DFT results

r2SCAN run on Ga4InP2As3 [Imm2], -2% [010] uniaxial strain finished: electron band mass = 0.07 m_e
r2SCAN run on Ca2Ta2O7 (calcium pyrotantalate) [Fd-3m], +1% strain along [110], no Poisson relaxation finished: electron band mass = 0.71 m_e
r2SCAN run on Al5P2As3 [I-4m2] (remark: doubtful) finished: electron band mass = 0.33 m_e
rSCAN run on SnCu2MgS4 [P-42m] (remark: doubtful) finished: electron band mass = 0.31 m_e
MS1 run on Ba2GaO3Br [P4/nmm] finished: electron band mass = 0.36 m_e
LDA run on Hg2PbSSe2 [Cmc21] (remark: doubtful) finished: electron band mass = 0.56 m_e
SCC-DFTB+LJ (tight binding) run on C18H10S4 [P-1] finished: electron band mass = 2.84 m_e
PBEsol run on PbSnGe4Si10 [Amm2] (remark: doubtful: the gap is so narrow that the bands may be inverted) finished: electron band mass = 0.22 m_e